Relaxed structures from a DFT study of Co at the coincidence interface of Mo(110) with Si-terminated 3C-SiC(111)

They can include metastable forms and reference structures, such as a clean host or a free molecule. Learned potentials proposed many of the starting structures, and made any amorphous part.

A slab (C40CoMo69Si40, net moment 3.4 μB), relaxed in r2SCAN with the first 32 atoms held:
150
Lattice="-2.7286 7.7175 0 -10.9142 0 0 0 0 34.14" pbc="T T F"
Si -5.492 0.038 13.994
Si -0.035 0.038 13.994
Si -10.912 3.148 14.042
Si -5.455 3.148 14.042
Si -8.202 4.701 14.045
Si -2.745 4.701 14.045
Si -10.917 6.227 13.978
Si -5.46 6.227 13.978
Si -8.182 1.572 14.055
Si -2.725 1.572 14.055
C -7.278 0.025 14.513
C -1.821 0.025 14.513
C -10.006 4.699 14.537
C -4.549 4.699 14.537
C -12.711 6.24 14.628
C -7.254 6.24 14.628
C -7.26 3.145 14.731
C -1.803 3.145 14.731
C -10.028 1.592 14.758
C -4.571 1.592 14.758
Mo -12.339 5.031 16.548
Mo -6.882 5.031 16.548
Mo -11.343 2.441 16.65
Mo -8.581 2.448 16.601
Mo -5.886 2.441 16.65
Mo -3.124 2.448 16.601
Mo -13.046 7.61 16.584
Mo -10.358 7.602 16.65
Mo -7.589 7.61 16.584
Mo -4.901 7.602 16.65
Mo -9.587 5.02 16.657
Mo -4.13 5.02 16.657
Si -5.511 0.049 6.502
Si -0.054 0.049 6.502
Si -8.242 1.587 6.505
Si -2.785 1.587 6.505
Si -10.97 3.136 6.501
Si -5.512 3.136 6.501
Si -8.239 4.677 6.5
Si -2.782 4.677 6.5
Si -10.966 6.224 6.502
Si -5.509 6.224 6.502
C -7.318 0.047 7.099
C -1.861 0.047 7.099
C -10.051 1.594 7.099
C -4.594 1.594 7.099
C -7.324 3.131 7.096
C -1.867 3.131 7.096
C -10.049 4.68 7.095
C -4.592 4.68 7.095
C -12.776 6.221 7.095
C -7.318 6.221 7.094
Si -7.311 0.047 8.999
Si -1.854 0.047 8.999
Si -10.044 1.594 9.001
Si -4.587 1.594 9.001
Si -7.317 3.132 8.998
Si -1.86 3.132 8.998
Si -10.041 4.679 8.997
Si -4.584 4.679 8.997
Si -12.766 6.221 8.996
Si -7.309 6.221 8.996
C -9.122 0.054 9.605
C -3.665 0.054 9.605
C -6.401 1.59 9.62
C -0.944 1.59 9.62
C -9.128 3.138 9.62
C -3.671 3.137 9.62
C -11.852 4.671 9.606
C -6.395 4.671 9.606
C -9.117 6.221 9.612
C -3.66 6.221 9.612
Si -9.112 0.05 11.498
Si -3.655 0.05 11.498
Si -6.395 1.593 11.516
Si -0.938 1.593 11.516
Si -9.121 3.14 11.52
Si -3.664 3.14 11.52
Si -11.844 4.675 11.501
Si -6.387 4.675 11.5
Si -9.115 6.217 11.507
Si -3.658 6.217 11.507
C -10.913 0.053 12.111
C -5.456 0.053 12.111
C -8.213 1.605 12.144
C -2.756 1.604 12.143
C -10.937 3.124 12.139
C -5.48 3.124 12.139
C -8.185 4.675 12.132
C -2.728 4.674 12.132
C -10.934 6.219 12.082
C -5.477 6.219 12.082
Mo -9.497 1.161 18.835
Mo -6.76 1.179 18.796
Mo -4.041 1.159 18.834
Mo -1.302 1.178 18.793
Mo -10.44 3.725 18.785
Mo -7.705 3.746 18.82
Mo -4.985 3.727 18.783
Mo -2.248 3.746 18.821
Mo -11.346 6.299 18.826
Mo -8.592 6.313 18.835
Mo -5.891 6.3 18.829
Mo -3.132 6.314 18.837
Mo -8.603 2.45 21.035
Mo -11.334 2.454 21.041
Mo -5.873 2.452 21.037
Mo -3.146 2.451 21.017
Mo -12.227 5.019 21.04
Mo -6.784 5.024 21.028
Mo -13.148 7.594 21.027
Mo -7.7 7.602 21.046
Mo -9.511 5.034 21.051
Mo -4.048 5.026 21.054
Mo -10.42 7.585 21.061
Mo -4.966 7.591 21.058
Mo -1.324 1.164 23.247
Mo -4.965 3.736 23.244
Mo -6.786 1.149 23.275
Mo -9.512 1.165 23.273
Mo -4.065 1.153 23.271
Mo -7.689 3.734 23.28
Mo -2.225 3.746 23.278
Mo -10.415 3.75 23.28
Mo -11.332 6.317 23.287
Mo -8.604 6.297 23.284
Mo -5.879 6.312 23.255
Mo -3.143 6.309 23.264
Mo -8.596 2.45 25.481
Mo -5.86 2.433 25.493
Mo -11.314 2.454 25.493
Mo -3.128 2.477 25.469
Mo -12.232 5.037 25.543
Mo -9.526 5.029 25.528
Mo -6.794 5.026 25.506
Mo -4.066 5.027 25.476
Mo -13.14 7.591 25.509
Mo -10.407 7.595 25.53
Mo -7.706 7.559 25.521
Mo -4.979 7.608 25.491
Co -3.972 1.177 27.444
Mo -6.755 1.299 27.549
Mo -2.325 3.664 27.549
Mo -1.302 1.12 27.635
Mo -9.616 1.239 27.614
Mo -10.392 3.583 27.584
Mo -7.607 3.648 27.594
Mo -4.991 3.763 27.619
Mo -5.722 6.29 27.64
Mo -3.292 6.33 27.639

A slab (C40CoMo69Si40, net moment 3.9 μB), relaxed in r2SCAN with the first 32 atoms held:
150
Lattice="-2.7286 7.7175 0 -10.9142 0 0 0 0 34.14" pbc="T T F"
Si -5.492 0.038 13.994
Si -0.035 0.038 13.994
Si -10.912 3.148 14.042
Si -5.455 3.148 14.042
Si -8.202 4.701 14.045
Si -2.745 4.701 14.045
Si -10.917 6.227 13.978
Si -5.46 6.227 13.978
Si -8.182 1.572 14.055
Si -2.725 1.572 14.055
C -7.278 0.025 14.513
C -1.821 0.025 14.513
C -10.006 4.699 14.537
C -4.549 4.699 14.537
C -12.711 6.24 14.628
C -7.254 6.24 14.628
C -7.26 3.145 14.731
C -1.803 3.145 14.731
C -10.028 1.592 14.758
C -4.571 1.592 14.758
Mo -12.339 5.031 16.548
Mo -6.882 5.031 16.548
Mo -11.343 2.441 16.65
Mo -8.581 2.448 16.601
Mo -5.886 2.441 16.65
Mo -3.124 2.448 16.601
Mo -13.046 7.61 16.584
Mo -10.358 7.602 16.65
Mo -7.589 7.61 16.584
Mo -4.901 7.602 16.65
Mo -9.587 5.02 16.657
Mo -4.13 5.02 16.657
Si -5.511 0.048 6.502
Si -0.054 0.048 6.502
Si -8.242 1.587 6.505
Si -2.785 1.587 6.505
Si -10.97 3.136 6.501
Si -5.512 3.136 6.501
Si -8.239 4.677 6.5
Si -2.782 4.677 6.5
Si -10.966 6.224 6.502
Si -5.509 6.224 6.502
C -7.318 0.047 7.099
C -1.861 0.047 7.099
C -10.051 1.594 7.099
C -4.594 1.594 7.099
C -7.324 3.131 7.096
C -1.867 3.131 7.096
C -10.049 4.68 7.095
C -4.592 4.68 7.095
C -12.776 6.221 7.095
C -7.319 6.221 7.094
Si -7.311 0.047 8.999
Si -1.854 0.047 8.998
Si -10.044 1.594 9.001
Si -4.587 1.594 9.001
Si -7.317 3.132 8.998
Si -1.86 3.132 8.998
Si -10.041 4.679 8.997
Si -4.584 4.679 8.997
Si -12.766 6.221 8.996
Si -7.309 6.221 8.996
C -9.122 0.054 9.605
C -3.665 0.054 9.605
C -6.401 1.59 9.619
C -0.944 1.59 9.619
C -9.128 3.137 9.62
C -3.671 3.137 9.62
C -11.852 4.671 9.606
C -6.395 4.671 9.606
C -9.118 6.221 9.612
C -3.66 6.221 9.612
Si -3.655 0.05 11.498
Si -9.112 0.05 11.498
Si -6.395 1.593 11.516
Si -0.938 1.593 11.516
Si -9.121 3.14 11.52
Si -3.664 3.14 11.52
Si -11.844 4.675 11.501
Si -6.387 4.675 11.5
Si -9.115 6.217 11.507
Si -3.658 6.217 11.507
C -10.913 0.053 12.111
C -5.456 0.053 12.111
C -8.213 1.605 12.144
C -2.756 1.604 12.143
C -10.937 3.124 12.139
C -5.48 3.124 12.139
C -8.185 4.675 12.132
C -2.728 4.674 12.132
C -10.934 6.219 12.082
C -5.477 6.219 12.082
Mo -9.497 1.16 18.834
Mo -6.762 1.177 18.795
Mo -4.042 1.159 18.835
Mo -1.303 1.176 18.794
Mo -10.441 3.724 18.786
Mo -7.706 3.746 18.822
Mo -4.987 3.725 18.781
Mo -2.248 3.744 18.821
Mo -11.348 6.296 18.823
Mo -8.592 6.312 18.839
Mo -5.894 6.3 18.824
Mo -3.131 6.311 18.839
Mo -11.335 2.449 21.038
Mo -8.603 2.449 21.037
Mo -5.872 2.452 21.04
Mo -3.147 2.452 21.017
Mo -12.229 5.015 21.045
Mo -6.778 5.019 21.03
Mo -4.051 5.033 21.046
Mo -13.146 7.595 21.031
Mo -7.702 7.6 21.04
Mo -9.514 5.034 21.053
Mo -10.422 7.587 21.064
Mo -4.967 7.59 21.058
Mo -6.79 1.141 23.278
Mo -9.518 1.162 23.275
Mo -4.063 1.152 23.272
Mo -1.326 1.166 23.253
Mo -10.417 3.744 23.285
Mo -7.697 3.735 23.268
Mo -4.962 3.735 23.254
Mo -2.226 3.744 23.273
Mo -11.333 6.317 23.287
Mo -8.601 6.3 23.28
Mo -5.886 6.316 23.257
Mo -3.137 6.301 23.26
Mo -8.572 2.439 25.489
Mo -3.138 2.437 25.519
Mo -11.32 2.455 25.498
Mo -5.867 2.476 25.452
Mo -9.522 5.023 25.511
Mo -6.815 5.043 25.501
Mo -4.059 5.029 25.481
Mo -13.132 7.595 25.518
Mo -10.417 7.562 25.51
Mo -4.96 7.586 25.485
Mo -12.255 5.026 25.555
Mo -7.724 7.617 25.556
Co -6.817 1.353 27.427
Mo -1.302 1.123 27.645
Mo -9.6 1.232 27.601
Mo -4.004 1.159 27.565
Mo -10.368 3.591 27.571
Mo -5.035 3.735 27.585
Mo -2.3 3.691 27.576
Mo -7.661 3.753 27.553
Mo -5.763 6.275 27.626
Mo -3.263 6.321 27.634

A slab (C40CoMo69Si40, net moment 4 μB), relaxed in r2SCAN with the first 32 atoms held:
150
Lattice="-2.7286 7.7175 0 -10.9142 0 0 0 0 34.14" pbc="T T F"
Si -5.492 0.038 13.994
Si -0.035 0.038 13.994
Si -10.912 3.148 14.042
Si -5.455 3.148 14.042
Si -8.202 4.701 14.045
Si -2.745 4.701 14.045
Si -10.917 6.227 13.978
Si -5.46 6.227 13.978
Si -8.182 1.572 14.055
Si -2.725 1.572 14.055
C -7.278 0.025 14.513
C -1.821 0.025 14.513
C -10.006 4.699 14.537
C -4.549 4.699 14.537
C -12.711 6.24 14.628
C -7.254 6.24 14.628
C -7.26 3.145 14.731
C -1.803 3.145 14.731
C -10.028 1.592 14.758
C -4.571 1.592 14.758
Mo -12.339 5.031 16.548
Mo -6.882 5.031 16.548
Mo -11.343 2.441 16.65
Mo -8.581 2.448 16.601
Mo -5.886 2.441 16.65
Mo -3.124 2.448 16.601
Mo -13.046 7.61 16.584
Mo -10.358 7.602 16.65
Mo -7.589 7.61 16.584
Mo -4.901 7.602 16.65
Mo -9.587 5.02 16.657
Mo -4.13 5.02 16.657
Si -5.511 0.048 6.502
Si -0.054 0.048 6.502
Si -8.242 1.587 6.505
Si -2.785 1.587 6.505
Si -10.969 3.136 6.501
Si -5.512 3.136 6.501
Si -8.239 4.677 6.5
Si -2.781 4.677 6.5
Si -10.966 6.224 6.502
Si -5.509 6.224 6.502
C -7.318 0.047 7.099
C -1.861 0.047 7.099
C -10.051 1.594 7.099
C -4.594 1.594 7.099
C -7.324 3.131 7.096
C -1.866 3.131 7.096
C -10.049 4.68 7.095
C -4.592 4.68 7.095
C -12.775 6.221 7.095
C -7.318 6.221 7.094
Si -7.311 0.047 8.999
Si -1.854 0.047 8.999
Si -10.044 1.594 9.001
Si -4.587 1.594 9.001
Si -7.317 3.132 8.998
Si -1.86 3.132 8.998
Si -10.041 4.679 8.997
Si -4.584 4.679 8.997
Si -12.766 6.221 8.996
Si -7.309 6.221 8.996
C -9.122 0.054 9.606
C -3.665 0.054 9.605
C -6.401 1.59 9.62
C -0.944 1.59 9.62
C -9.128 3.137 9.62
C -3.671 3.137 9.62
C -11.852 4.671 9.606
C -6.395 4.671 9.606
C -9.117 6.221 9.612
C -3.66 6.221 9.612
Si -3.654 0.05 11.498
Si -9.112 0.05 11.498
Si -6.394 1.593 11.516
Si -0.937 1.593 11.516
Si -9.121 3.14 11.52
Si -3.663 3.14 11.52
Si -11.844 4.675 11.501
Si -6.387 4.675 11.5
Si -9.115 6.217 11.507
Si -3.658 6.217 11.507
C -10.913 0.052 12.111
C -5.456 0.052 12.111
C -8.213 1.604 12.144
C -2.756 1.604 12.143
C -10.936 3.124 12.139
C -5.479 3.124 12.139
C -8.185 4.675 12.132
C -2.728 4.674 12.132
C -10.934 6.219 12.082
C -5.477 6.219 12.082
Mo -9.496 1.159 18.833
Mo -6.761 1.179 18.794
Mo -4.041 1.16 18.836
Mo -1.302 1.176 18.792
Mo -10.442 3.725 18.787
Mo -7.708 3.744 18.82
Mo -4.988 3.727 18.784
Mo -2.25 3.746 18.822
Mo -11.347 6.299 18.826
Mo -8.591 6.313 18.837
Mo -5.893 6.298 18.828
Mo -3.133 6.312 18.839
Mo -8.603 2.449 21.034
Mo -11.335 2.45 21.034
Mo -5.875 2.452 21.038
Mo -3.145 2.45 21.014
Mo -12.23 5.014 21.046
Mo -6.784 5.023 21.033
Mo -13.151 7.595 21.028
Mo -7.704 7.601 21.042
Mo -9.513 5.034 21.053
Mo -4.055 5.027 21.051
Mo -10.424 7.583 21.058
Mo -4.968 7.591 21.063
Mo -1.326 1.166 23.249
Mo -4.967 3.732 23.25
Mo -6.789 1.147 23.283
Mo -9.517 1.162 23.273
Mo -4.068 1.154 23.272
Mo -10.422 3.746 23.277
Mo -7.699 3.732 23.274
Mo -2.234 3.744 23.274
Mo -11.333 6.319 23.28
Mo -8.605 6.3 23.288
Mo -5.885 6.308 23.256
Mo -3.138 6.305 23.259
Mo -11.32 2.447 25.494
Mo -5.888 2.445 25.497
Mo -3.16 2.448 25.511
Mo -8.604 2.454 25.488
Mo -12.241 5.032 25.537
Mo -9.531 5.032 25.515
Mo -6.809 5.027 25.505
Mo -4.077 5.037 25.496
Mo -13.127 7.577 25.516
Mo -10.41 7.596 25.527
Mo -7.676 7.575 25.546
Mo -4.96 7.598 25.472
Co -5.778 6.312 27.513
Mo -1.333 1.088 27.6
Mo -9.618 1.227 27.607
Mo -4.022 1.206 27.566
Mo -6.803 1.31 27.564
Mo -10.415 3.602 27.565
Mo -7.593 3.706 27.584
Mo -2.282 3.722 27.572
Mo -4.962 3.766 27.61
Mo -3.203 6.252 27.585

A slab (C40CoMo70Si40, net moment 3 μB), relaxed in r2SCAN with the first 32 atoms held:
151
Lattice="-2.7286 7.7175 0 -10.9142 0 0 0 0 34.14" pbc="T T F"
Si -5.492 0.038 13.994
Si -0.035 0.038 13.994
Si -10.912 3.148 14.042
Si -5.455 3.148 14.042
Si -8.202 4.701 14.045
Si -2.745 4.701 14.045
Si -10.917 6.227 13.978
Si -5.46 6.227 13.978
Si -8.182 1.572 14.055
Si -2.725 1.572 14.055
C -7.278 0.025 14.513
C -1.821 0.025 14.513
C -10.006 4.699 14.537
C -4.549 4.699 14.537
C -12.711 6.24 14.628
C -7.254 6.24 14.628
C -7.26 3.145 14.731
C -1.803 3.145 14.731
C -10.028 1.592 14.758
C -4.571 1.592 14.758
Mo -12.339 5.031 16.548
Mo -6.882 5.031 16.548
Mo -11.343 2.441 16.65
Mo -8.581 2.448 16.601
Mo -5.886 2.441 16.65
Mo -3.124 2.448 16.601
Mo -13.046 7.61 16.584
Mo -10.358 7.602 16.65
Mo -7.589 7.61 16.584
Mo -4.901 7.602 16.65
Mo -9.587 5.02 16.657
Mo -4.13 5.02 16.657
Co -10.042 1.587 5.024
Si -5.517 0.048 6.51
Si -0.044 0.103 6.506
Si -8.27 1.585 6.473
Si -2.776 1.589 6.486
Si -10.961 3.086 6.496
Si -5.52 3.134 6.507
Si -8.241 4.667 6.488
Si -2.785 4.677 6.519
Si -10.975 6.232 6.478
Si -5.506 6.227 6.498
C -7.322 0.049 7.087
C -1.859 0.051 7.091
C -4.591 1.594 7.087
C -7.327 3.124 7.087
C -1.863 3.135 7.086
C -10.061 4.671 7.06
C -4.595 4.679 7.093
C -12.791 6.235 7.067
C -7.32 6.218 7.082
C -10.044 1.595 7.241
Si -7.314 0.048 8.99
Si -1.852 0.051 8.997
Si -4.587 1.594 8.994
Si -7.321 3.13 8.992
Si -1.856 3.132 8.996
Si -10.043 4.674 8.98
Si -4.585 4.679 8.997
Si -12.77 6.229 8.987
Si -7.31 6.219 8.988
Si -10.039 1.595 9.058
C -9.117 0.045 9.625
C -3.666 0.053 9.599
C -6.401 1.59 9.614
C -0.951 1.592 9.639
C -9.125 3.147 9.638
C -3.67 3.137 9.615
C -11.853 4.676 9.594
C -6.397 4.67 9.601
C -9.12 6.218 9.599
C -3.661 6.223 9.607
Si -9.108 0.044 11.506
Si -3.656 0.05 11.494
Si -6.395 1.593 11.512
Si -0.944 1.594 11.525
Si -9.118 3.147 11.527
Si -3.664 3.139 11.518
Si -11.843 4.675 11.496
Si -6.387 4.675 11.498
Si -9.115 6.215 11.5
Si -3.657 6.218 11.505
C -10.913 0.052 12.114
C -5.458 0.052 12.108
C -8.213 1.605 12.146
C -2.761 1.604 12.148
C -10.938 3.125 12.141
C -5.48 3.124 12.137
C -8.182 4.679 12.136
C -2.728 4.675 12.129
C -10.931 6.215 12.086
C -5.476 6.22 12.08
Mo -9.496 1.161 18.833
Mo -6.761 1.179 18.796
Mo -4.041 1.16 18.834
Mo -1.302 1.177 18.792
Mo -10.441 3.725 18.786
Mo -7.706 3.746 18.821
Mo -4.986 3.727 18.783
Mo -2.248 3.745 18.822
Mo -11.346 6.299 18.824
Mo -8.592 6.313 18.837
Mo -5.892 6.299 18.827
Mo -3.131 6.312 18.839
Mo -11.334 2.451 21.038
Mo -8.604 2.45 21.036
Mo -5.872 2.451 21.038
Mo -3.147 2.45 21.014
Mo -12.229 5.016 21.046
Mo -6.782 5.022 21.03
Mo -13.149 7.593 21.026
Mo -7.702 7.6 21.042
Mo -9.512 5.035 21.053
Mo -4.053 5.028 21.052
Mo -10.423 7.585 21.06
Mo -4.967 7.592 21.059
Mo -6.785 1.149 23.275
Mo -9.513 1.165 23.275
Mo -4.064 1.155 23.276
Mo -1.327 1.167 23.25
Mo -7.693 3.736 23.274
Mo -4.963 3.732 23.255
Mo -2.228 3.745 23.274
Mo -10.419 3.751 23.279
Mo -11.331 6.318 23.285
Mo -8.603 6.298 23.288
Mo -5.882 6.312 23.254
Mo -3.138 6.306 23.256
Mo -8.602 2.45 25.471
Mo -5.89 2.444 25.495
Mo -3.145 2.45 25.511
Mo -11.315 2.457 25.494
Mo -12.245 5.034 25.541
Mo -9.523 5.028 25.524
Mo -6.796 5.028 25.505
Mo -4.064 5.026 25.479
Mo -13.138 7.589 25.504
Mo -10.412 7.59 25.524
Mo -7.69 7.583 25.541
Mo -4.956 7.591 25.48
Mo -1.292 1.12 27.631
Mo -9.6 1.227 27.611
Mo -4 1.184 27.568
Mo -6.816 1.296 27.572
Mo -10.392 3.603 27.568
Mo -7.603 3.672 27.613
Mo -2.291 3.716 27.569
Mo -5 3.778 27.63
Mo -5.763 6.288 27.634
Mo -3.256 6.33 27.634

A slab (C40CoMo69Si40, net moment 4.1 μB), relaxed in r2SCAN with the first 32 atoms held:
150
Lattice="-2.7286 7.7175 0 -10.9142 0 0 0 0 34.14" pbc="T T F"
Si -5.492 0.038 13.994
Si -0.035 0.038 13.994
Si -10.912 3.148 14.042
Si -5.455 3.148 14.042
Si -8.202 4.701 14.045
Si -2.745 4.701 14.045
Si -10.917 6.227 13.978
Si -5.46 6.227 13.978
Si -8.182 1.572 14.055
Si -2.725 1.572 14.055
C -7.278 0.025 14.513
C -1.821 0.025 14.513
C -10.006 4.699 14.537
C -4.549 4.699 14.537
C -12.711 6.24 14.628
C -7.254 6.24 14.628
C -7.26 3.145 14.731
C -1.803 3.145 14.731
C -10.028 1.592 14.758
C -4.571 1.592 14.758
Mo -12.339 5.031 16.548
Mo -6.882 5.031 16.548
Mo -11.343 2.441 16.65
Mo -8.581 2.448 16.601
Mo -5.886 2.441 16.65
Mo -3.124 2.448 16.601
Mo -13.046 7.61 16.584
Mo -10.358 7.602 16.65
Mo -7.589 7.61 16.584
Mo -4.901 7.602 16.65
Mo -9.587 5.02 16.657
Mo -4.13 5.02 16.657
Si -5.511 0.049 6.502
Si -0.054 0.049 6.502
Si -8.242 1.587 6.505
Si -2.785 1.587 6.505
Si -10.969 3.136 6.501
Si -5.512 3.136 6.501
Si -8.239 4.677 6.5
Si -2.781 4.677 6.5
Si -10.966 6.224 6.502
Si -5.509 6.224 6.502
C -7.318 0.047 7.099
C -1.861 0.047 7.099
C -10.051 1.594 7.099
C -4.594 1.594 7.099
C -7.324 3.131 7.096
C -1.867 3.131 7.096
C -10.049 4.68 7.095
C -4.592 4.68 7.095
C -12.776 6.221 7.095
C -7.318 6.221 7.094
Si -7.311 0.047 8.999
Si -1.854 0.047 8.999
Si -10.044 1.594 9.001
Si -4.587 1.594 9.001
Si -7.317 3.132 8.998
Si -1.86 3.132 8.998
Si -10.041 4.679 8.997
Si -4.584 4.679 8.997
Si -12.766 6.221 8.996
Si -7.309 6.221 8.996
C -9.122 0.054 9.605
C -3.665 0.054 9.605
C -6.401 1.59 9.619
C -0.944 1.59 9.62
C -9.128 3.138 9.62
C -3.671 3.137 9.62
C -11.852 4.671 9.606
C -6.395 4.671 9.606
C -9.117 6.221 9.612
C -3.66 6.221 9.612
Si -3.654 0.05 11.498
Si -9.112 0.05 11.498
Si -6.394 1.593 11.516
Si -0.937 1.593 11.516
Si -9.121 3.14 11.52
Si -3.664 3.14 11.52
Si -11.844 4.675 11.501
Si -6.387 4.675 11.5
Si -9.115 6.217 11.507
Si -3.658 6.217 11.507
C -10.913 0.052 12.111
C -5.456 0.053 12.111
C -8.213 1.605 12.144
C -2.756 1.604 12.143
C -10.937 3.124 12.139
C -5.48 3.124 12.139
C -8.185 4.675 12.132
C -2.728 4.675 12.132
C -10.934 6.219 12.082
C -5.477 6.219 12.082
Mo -9.495 1.162 18.831
Mo -6.76 1.178 18.796
Mo -4.041 1.162 18.835
Mo -1.301 1.177 18.792
Mo -10.442 3.727 18.784
Mo -7.705 3.747 18.822
Mo -4.985 3.729 18.782
Mo -2.248 3.746 18.821
Mo -11.345 6.3 18.823
Mo -8.591 6.313 18.837
Mo -5.892 6.299 18.827
Mo -3.131 6.314 18.839
Mo -11.329 2.449 21.042
Mo -3.148 2.449 21.013
Mo -8.606 2.454 21.032
Mo -5.873 2.452 21.036
Mo -12.229 5.013 21.039
Mo -6.787 5.025 21.039
Mo -13.148 7.592 21.023
Mo -7.699 7.598 21.043
Mo -9.514 5.037 21.055
Mo -4.053 5.027 21.05
Mo -10.422 7.587 21.056
Mo -4.967 7.59 21.058
Mo -1.327 1.167 23.246
Mo -9.496 1.161 23.281
Mo -6.784 1.156 23.254
Mo -4.062 1.156 23.271
Mo -7.693 3.742 23.273
Mo -4.958 3.737 23.251
Mo -2.223 3.749 23.272
Mo -10.412 3.757 23.286
Mo -11.332 6.319 23.278
Mo -8.615 6.316 23.305
Mo -5.88 6.313 23.257
Mo -3.134 6.308 23.253
Co -10.399 7.59 25.424
Mo -8.597 2.433 25.461
Mo -5.896 2.424 25.468
Mo -11.313 2.454 25.482
Mo -3.136 2.454 25.506
Mo -9.519 5.037 25.533
Mo -6.8 5.022 25.513
Mo -4.06 5.019 25.47
Mo -12.22 5.053 25.534
Mo -13.127 7.589 25.478
Mo -7.698 7.578 25.542
Mo -4.952 7.588 25.475
Mo -9.541 1.202 27.536
Mo -6.771 1.274 27.51
Mo -10.369 3.579 27.545
Mo -1.293 1.113 27.606
Mo -4.004 1.189 27.566
Mo -7.551 3.64 27.633
Mo -2.276 3.71 27.558
Mo -5.003 3.757 27.631
Mo -5.769 6.285 27.613
Mo -3.251 6.313 27.602

A slab (C40CoMo69Si40, net moment 4 μB), relaxed in r2SCAN with the first 32 atoms held:
150
Lattice="-2.7286 7.7175 0 -10.9142 0 0 0 0 34.14" pbc="T T F"
Si -5.492 0.038 13.994
Si -0.035 0.038 13.994
Si -10.912 3.148 14.042
Si -5.455 3.148 14.042
Si -8.202 4.701 14.045
Si -2.745 4.701 14.045
Si -10.917 6.227 13.978
Si -5.46 6.227 13.978
Si -8.182 1.572 14.055
Si -2.725 1.572 14.055
C -7.278 0.025 14.513
C -1.821 0.025 14.513
C -10.006 4.699 14.537
C -4.549 4.699 14.537
C -12.711 6.24 14.628
C -7.254 6.24 14.628
C -7.26 3.145 14.731
C -1.803 3.145 14.731
C -10.028 1.592 14.758
C -4.571 1.592 14.758
Mo -12.339 5.031 16.548
Mo -6.882 5.031 16.548
Mo -11.343 2.441 16.65
Mo -8.581 2.448 16.601
Mo -5.886 2.441 16.65
Mo -3.124 2.448 16.601
Mo -13.046 7.61 16.584
Mo -10.358 7.602 16.65
Mo -7.589 7.61 16.584
Mo -4.901 7.602 16.65
Mo -9.587 5.02 16.657
Mo -4.13 5.02 16.657
Si -5.511 0.048 6.502
Si -0.054 0.048 6.502
Si -8.242 1.587 6.505
Si -2.785 1.587 6.505
Si -10.969 3.136 6.501
Si -5.512 3.136 6.501
Si -8.239 4.677 6.5
Si -2.781 4.677 6.5
Si -10.966 6.224 6.502
Si -5.509 6.224 6.502
C -7.318 0.047 7.099
C -1.861 0.047 7.099
C -10.051 1.593 7.099
C -4.594 1.593 7.099
C -7.324 3.131 7.096
C -1.867 3.131 7.096
C -10.049 4.68 7.095
C -4.592 4.68 7.095
C -12.776 6.221 7.095
C -7.318 6.221 7.094
Si -7.311 0.047 8.999
Si -1.854 0.047 8.999
Si -10.044 1.594 9.001
Si -4.587 1.594 9.001
Si -7.317 3.132 8.998
Si -1.86 3.132 8.998
Si -10.041 4.679 8.997
Si -4.584 4.679 8.997
Si -12.766 6.221 8.996
Si -7.309 6.221 8.996
C -9.122 0.053 9.606
C -3.665 0.053 9.605
C -6.401 1.59 9.62
C -0.944 1.59 9.62
C -9.128 3.137 9.62
C -3.671 3.137 9.62
C -11.852 4.671 9.606
C -6.395 4.671 9.606
C -9.117 6.221 9.611
C -3.66 6.221 9.612
Si -9.112 0.05 11.498
Si -3.654 0.05 11.498
Si -6.394 1.593 11.516
Si -0.937 1.593 11.516
Si -9.121 3.14 11.52
Si -3.664 3.14 11.52
Si -11.844 4.674 11.501
Si -6.387 4.674 11.5
Si -9.115 6.217 11.507
Si -3.658 6.217 11.507
C -10.913 0.052 12.111
C -5.456 0.052 12.111
C -8.213 1.604 12.144
C -2.756 1.604 12.143
C -10.937 3.123 12.139
C -5.48 3.124 12.139
C -8.185 4.675 12.132
C -2.728 4.674 12.132
C -10.934 6.219 12.082
C -5.477 6.219 12.082
Mo -9.497 1.159 18.833
Mo -6.762 1.179 18.796
Mo -4.041 1.159 18.834
Mo -1.302 1.177 18.792
Mo -10.441 3.724 18.786
Mo -7.707 3.747 18.822
Mo -4.988 3.726 18.783
Mo -2.25 3.744 18.823
Mo -11.345 6.298 18.822
Mo -8.593 6.312 18.838
Mo -5.892 6.301 18.826
Mo -3.132 6.312 18.84
Mo -11.335 2.447 21.04
Mo -8.603 2.449 21.037
Mo -5.871 2.45 21.036
Mo -3.147 2.451 21.014
Mo -12.23 5.016 21.046
Mo -6.784 5.021 21.032
Mo -13.15 7.591 21.023
Mo -7.701 7.601 21.041
Mo -9.514 5.034 21.054
Mo -4.054 5.028 21.053
Mo -10.425 7.586 21.061
Mo -4.968 7.592 21.057
Mo -1.328 1.165 23.249
Mo -6.791 1.147 23.275
Mo -9.518 1.162 23.275
Mo -4.067 1.16 23.278
Mo -10.418 3.749 23.279
Mo -7.69 3.737 23.272
Mo -4.965 3.737 23.25
Mo -2.229 3.746 23.273
Mo -11.333 6.316 23.29
Mo -8.606 6.297 23.28
Mo -5.881 6.313 23.255
Mo -3.139 6.311 23.262
Mo -8.607 2.441 25.47
Mo -11.331 2.46 25.5
Mo -5.906 2.459 25.503
Mo -3.144 2.45 25.507
Mo -12.239 5.035 25.537
Mo -9.51 5.01 25.517
Mo -4.062 5.023 25.487
Mo -6.804 5.05 25.501
Mo -13.136 7.587 25.52
Mo -10.394 7.584 25.529
Mo -7.709 7.591 25.521
Mo -4.958 7.585 25.495
Mo -6.731 1.285 27.546
Co -7.65 3.686 27.496
Mo -1.312 1.129 27.631
Mo -4.013 1.177 27.569
Mo -9.553 1.276 27.569
Mo -10.422 3.616 27.555
Mo -4.993 3.746 27.599
Mo -2.283 3.705 27.576
Mo -5.805 6.267 27.6
Mo -3.26 6.305 27.617
